Simulation summary

- CaAl<sub>2</sub>Ga<sub>4</sub> (I4/mmm), in the CaMg<sub>2</sub>Ga<sub>4</sub> lattice: DFT-PBEsol D(E) averaged from about 0.2 eV below to about 0.2 eV above E<sub>F</sub> 0.451 states/eV per atom
- Y<sub>2</sub>GaSi<sub>2</sub> (P4/mbm): HISS (remark: doubtful: the k-mesh, or the interpolation on it, may be too coarse) D(E) averaged from about 0.2 eV below to about 0.2 eV above E<sub>F</sub> 0.293 states/eV per atom
- In<sub>4</sub>NP<sub>3</sub> (R3m): HSEsol (remark: doubtful: the average over energy may be far from the value at the Fermi level itself, and can even change the other way) D(E) averaged from about 0.2 eV below to about 0.2 eV above E<sub>F</sub> 0.032 states/eV per atom
- SrCu<sub>4</sub>P<sub>2</sub> (R-3m): HISS D(E) averaged from about 0.2 eV below to about 0.2 eV above E<sub>F</sub> 0.076 states/eV per atom